Task: estimate the r2SCAN result for Hf3P (Cmcm).
Answer: lattice parameter along the a axis 3.503 Å, b lattice parameter 10.37 Å and cell length c 8.427 Å